Simulation summary

[r2SCAN+rVV10] α-cristobalite SiO2(101) slab with single (Q3) silanols at a coverage of 4.9 nm⁻², Cl atom (in Cl3HOTa; bonded to Ta; Cl-Ta 2.38 Å; one of 2 alike) of the adsorbed product of the step O-TaCl4* + H2O → O-TaCl3(OH)* + HCl (earlier: TaCl5 binds at O-H and loses Cl as HCl), adsorption density 0.61 nm⁻² (remark: the product may have lower forms): height above the adsorbate-free surface's top heavy atom = 3.0 Å
[r2SCAN+rVV10] bare α-Al2O3 (0001) substrate, Cl atom (in Cl3Hf; bonded to Hf, and to Al of the surface; Cl-Hf 2.67 Å, Cl-surface Al 2.30 Å) of the adsorbed product of the step HfCl4 → HfCl3* + Cl*, adsorption density 0.73 nm⁻² (remark: the product may have lower forms): height above the adsorbate-free surface's top heavy atom = 2.4 Å
[r2SCAN+rVV10] clean (-111)-oriented monoclinic HfO2 surface, F atom (in C5HF6O2; bonded to C; F-C 1.33 Å; one of 2 alike) of reacted hexafluoroacetylacetone (enol) (split into C5HF6O2 (on Hf) and H (on O)), adsorption density 0.76 nm⁻² (remark: other products may be lower): height above the adsorbate-free surface's top heavy atom = 2.2 Å